According to DFT-HSE06, Rh7In [Fm-3m] has a formation energy of -0.13 eV/atom.
According to DFT-HSE06, Sc$_2$FePd [P4/mmm] has a formation energy of -0.42 eV/atom.
At the AM05 level, MgCuCd$_2$Se$_4$ [I-42m] (remark: doubtful: it includes the strain energy of another functional's geometry) shows a formation energy of -0.55 eV/atom.
According to MACE-MPA-0 (machine-learned potential), A15 V3Au [Pm-3n] has a formation energy of -0.04 eV/atom.
At the DFT-r2SCAN level, ScCuTe$_2$ [R3m] shows a formation energy of -0.95 eV/atom.
According to DFT-HSE06, SrMgSi$_4$ [P6/mmm] has a formation energy of -0.02 eV/atom.
According to MACE-MPA-0 (machine-learned potential), ZnSiPSb [Cc] has a formation energy of -0.12 eV/atom.
At the DFT (LDA) level, UCdNAs [R-3m] (remark: doubtful: it includes the strain energy of another functional's geometry) shows a formation energy of -0.81 eV/atom.
At the PET-OMAD-S (machine-learned potential) level, Ru$_7$Rh [P-6m2] shows a formation energy of 0.00 eV/atom.
At the PET-OMAD-S (machine-learned potential) level, BSi2Bi [I-42d] shows a formation energy of 0.26 eV/atom.
According to r²SCAN+rVV10, MnFe$_2$ZnN [P4/mmm] has a formation energy of -0.20 eV/atom.
At the DFT-HSE06 level, LiCaRuGa$_3$ [R3m] shows a formation energy of -0.40 eV/atom.